| Crystal | Space group | Case | Functional | Mean electron mass [electron masses] |
|---|---|---|---|---|
| CdMg4O5 | I-4m2 | -1.6% biaxial strain in the (001) plane | SCAN | 0.41 |
| MgGeO2 | C2/m | - | r²SCAN | 0.72 |
| ordered Mg$_{0.2}$Cd$_{0.8}$Te | No. 44 | - | LDA | 0.06 |
| CdZnS2 | P-4m2 | at 1.5 GPa | GGA-PBEsol | 0.14 |
| NaGe3P3 | Pmc21 | - | LDA | 0.37 |
| Cs$_3$HI$_2$ | No. 123 | - | PBE+D3 | 0.54 |
| Li2Sr6SbAsO12 | R-3 | +0.8% biaxial strain in the (11-20) plane | GGA-PBEsol | 0.43 |
| ordered Sn$_{0.5}$Ge$_{0.5}$C | No. 8 | -0.5% equibiaxial strain in (001) | TASK | 0.18 |